{"compound": "o-HfO2", "space_group": "Pca2_1", "system": "La(Hf)–F(O) complex, charge -1, spin 1/2, on the O site with 3 Hf at a mean 2.10 Å, about C1 symmetry, nucleus: La with 7 O at 2.20 to 2.77 Å and 1 F at 2.47 Å, part of the defect, 3.82 Å from the atom with the most spin", "method": "HSE06", "remark": "this charge is never the stable one; the electron may be partly the host's own", "spin density integrated over the atom's Voronoi cell [electrons]": 0.003, "integrated d spin density inside the atomic PAW sphere [electrons]": 0.002, "f component of the site's PAW-sphere spin magnetisation [electrons]": 0.001}
{"compound": "4H-SiC", "space_group": "P6_3mc", "system": "complex formed by a vanadium-for-Si substitution and a Si-on-C antisite, 4H polytype, charge 0, spin 1/2, on the quasi-cubic site of C and the quasi-cubic site of Si, about C1 symmetry, nucleus: Si with 4 C at 1.86 to 1.94 Å, 2.67 Å from the atom with the most spin", "method": "r2SCAN on HSE06 geometries", "spin density integrated over the atom's Voronoi cell [electrons]": 0.014}